Computed values

| compound | symmetry | case | theory | average DOS within approximately ±0.4 eV of the Fermi level [states/eV per atom] |
|---|---|---|---|---|
| Ag5CuSn2 | Pm | Au dopant on an Ag site (Au(Ag)) (site 3 of 5), 5% Au | GGA-PBEsol | 0.267 |